Computed values

formula & symmetry & functional & Wulff shape elongation & ECS flatness & Wulff area ratio A_{hkl}/A_total for the dominant form [%] & area-averaged γ of the equilibrium crystal shape (ECS) [J/m^2] & formation energy of a 5 nm nanoparticle [eV per atom] & sphericity of the equilibrium crystal shape \\
\hline
tetragonal InMg₂AgTe₄ & I4̄2m, No. 121 & r2SCAN+rVV10 & 1.03 & 1 & 56 & 0.45 & -0.547 & 0.92 \\